Calculated properties

Crystal, Symmetry, Theory, Remark, net magnetic moment μ [μB/atom]
YTe, "P6_3/mmc, no. 194", r2SCAN+rVV10, -, 0.00
LuRhSn, "P-62m, no. 189", r2SCAN+rVV10, -, 0.00
Be2B3P7O24, P-4, r2SCAN+rVV10, -, 0.00
LiBaAs, "P-6m2, no. 187", r2SCAN+rVV10, -, 0.00
Li2PdCd, Fm-3m, DFT (r2SCAN), -, 0.00
C14 VBe2, -, DFT (r2SCAN), the magnetic order is undecided, 0.00
PbSc2Br6Cl2, "P2, no. 3", rev-vdW-DF2, -, 0.00
Zr2TiMoGe2, "Immm, no. 71", DFT (r2SCAN), -, 0.00
Sr2Sb, "I4/mmm, no. 139", r2SCAN+rVV10, -, 0.00
InBO2, "P2_1, no. 4", r2SCAN+rVV10, -, 0.00
PbCuScS3, "C2/m, no. 12", DFT (r2SCAN), -, 0.00
LiMg2, "I4/mmm, no. 139", DFT (r2SCAN), -, 0.00